Computed values

DD-PBE0 on HSE06 geometries run on 4H-SiC (P63mc), S on C's site next to interstitial C, 4H polytype, charge +1, spin 1/2, on the hexagonal site of C, about C1 symmetry, nucleus: Si with 3 C at 1.80 to 1.85 Å and 1 S at 2.19 Å, 2.31 Å from the atom with the most spin (remark: the isotropic part lacks core polarization) finished: isotropic HFCC of ²⁹Si = -57.6 MHz, ²⁹Si anisotropic hyperfine parameter b (with A∥ = a + 2b) = -5.24 MHz